Calculations on a Fe_Ge center in Ge (at the measured lattice, charge -2, spin 2, about D2d symmetry, nucleus: Ge with 4 Ge at 2.44 to 2.46 Å, 3.97 Å from the atom with the most spin, mean of 8 alike) with HSE (remark: the isotropic part lacks core polarization) yield an isotropic ⁷³Ge hyperfine constant of -3.45 MHz and a ⁷³Ge dipolar hyperfine constant T (A∥ = a_iso + 2T) of -0.19 MHz.